Within DFT-r2SCAN, the neutral v_Ga defect in MAX-phase Nb2GaC (gallium-rich environment) is found to have a formation energy of 2.52 eV.
Within r²SCAN+rVV10, the neutral v_Se defect in orthorhombic In5As3Se3 in #25 (selenium-rich environment) is found to have a formation energy of 1.46 eV.
Within r²SCAN+U, the neutral v_O defect in monoclinic Na2CoGeO4 in #7 (oxygen-rich environment) is found to have a formation energy of 4.24 eV.
A neutral S vacancy in Li2CdGeS4 in Pmn21 (S-rich) was studied in DFT-HSE06, where its formation energy equals 2.24 eV.
The neutral v_Mg defect in tetragonal MgAuZn2 in #139 (magnesium-rich environment) was studied in DFT-PBEsol, where its formation energy equals 0.40 eV.
Within DFT-r2SCAN, a neutral O vacancy in PbAs2O6 in P-31m (O-rich) is found to have a formation energy of 3.92 eV.
The neutral v_Te defect in orthorhombic Cs2CdTe2 in #72 (tellurium-rich environment) was studied in r²SCANh, where its formation energy equals 2.94 eV.
The neutral v_O defect in cubic Dy2Sn2O7 in #227 (oxygen-rich environment) was studied in DFT-r2SCAN, where its formation energy equals 4.19 eV.
Within DFT-r2SCAN, the neutral v_Fe defect in tetragonal FeNiPt6 in #123 (iron-rich environment) is found to have a formation energy of 1.49 eV.
Within DFT-r2SCAN, the neutral v_S defect in spinel MgSc2S4 (sulfur-rich environment) is found to have a formation energy of 4.64 eV.
Within DFT-r2SCAN, the neutral v_Cu defect in tetragonal Y2CuAg in #123 (copper-rich environment) is found to have a formation energy of 1.12 eV.
The neutral v_O defect in triclinic Li2CoTi4O4(AsO4)4 in #1 (oxygen-rich environment) was studied in r²SCAN+U, where its formation energy equals 2.31 eV.
The neutral v_Se defect in orthorhombic LuAgSe2 in #19 (selenium-rich environment) was studied in r²SCAN+rVV10, where its formation energy equals 2.87 eV.
The neutral v_Co defect in monoclinic FeCo4Al in #12 (cobalt-rich environment) was studied in DFT-r2SCAN, where its formation energy equals 1.61 eV.
Within DFT-r2SCAN, a neutral Pd vacancy in SrPdCu in Pnma (Pd-rich) is found to have a formation energy of 1.23 eV.
Within r²SCAN+rVV10, the neutral v_O defect in monoclinic Ga(NO2)(NO3)4 in #5 (oxygen-rich environment) is found to have a formation energy of 0.60 eV.
Within DFT-r2SCAN, the neutral v_N defect in trigonal GaAlN2 in #156 (nitrogen-rich environment) is found to have a formation energy of 4.95 eV.
Within DFT-r2SCAN, a neutral N vacancy in SmNb2N4 in Cmcm (N-rich) is found to have a formation energy of 2.32 eV.
Within DFT-r2SCAN, the neutral v_N defect in monoclinic Hf5N4 in #12 (nitrogen-rich environment) is found to have a formation energy of 3.50 eV.
The neutral v_Fe defect in tetragonal MnFe8 in #139 (iron-rich environment) was studied in DFT-r2SCAN, where its formation energy equals 1.73 eV.
Within DFT-r2SCAN, the neutral v_C defect in Zr2PbC MAX phase (carbon-rich environment) is found to have a formation energy of 3.24 eV.
Within DFT-r2SCAN, the neutral v_O defect in orthorhombic BaIrO2 in #63 (oxygen-rich environment) is found to have a formation energy of 3.75 eV.
The neutral v_O defect in monoclinic CaPdO2 in #12 (oxygen-rich environment) was studied in DFT-r2SCAN, where its formation energy equals 3.56 eV.
The neutral v_O defect in monoclinic ZnNi4O5 in #12 (oxygen-rich environment) was studied in DFT-r2SCAN, where its formation energy equals 3.91 eV.
Within DFT-r2SCAN, the neutral Va_Cu defect in sulvanite Cu3VS4 (copper-rich environment) is found to have a formation energy of 1.29 eV.
The neutral v_O defect in dehydrated dioptase (CuSiO3) (oxygen-rich environment) was studied in DFT-r2SCAN, where its formation energy equals 4.55 eV.
Within DFT-r2SCAN, the neutral v_Ga defect in monoclinic LaGaSe2 in #6 (gallium-rich environment) is found to have a formation energy of 0.81 eV.
The neutral v_O defect in monoclinic Sr2Sc2O5 in #12 (oxygen-rich environment) was studied in DFT-r2SCAN, where its formation energy equals 6.59 eV.
The neutral v_Fe defect in tetragonal GdFe2Si2 in #139 (iron-rich environment) was studied in DFT-r2SCAN, where its formation energy equals 1.78 eV.
Within DFT-r2SCAN, a neutral O vacancy in Hg2W2O7 in P2/c (O-rich) is found to have a formation energy of 3.35 eV.
Within r²SCAN+rVV10, the neutral v_Se defect in orthorhombic MgCd3Se4 in #31 (selenium-rich environment) is found to have a formation energy of 3.01 eV.
Within r²SCAN+rVV10, the neutral v_Te defect in monoclinic Zn3Al2Te6 in #5 (tellurium-rich environment) is found to have a formation energy of 2.71 eV.